DFT results

compound  symmetry  functional  electron effective mass [m_0]
sodium tin gallium fluoride NaSnGaF6  P312, no. 149  GGA-PBEsol  0.65
zinc tantalum nitride ZnTa2N4  Fd-3m, no. 227  r2SCAN+D3(BJ)-ATM  0.22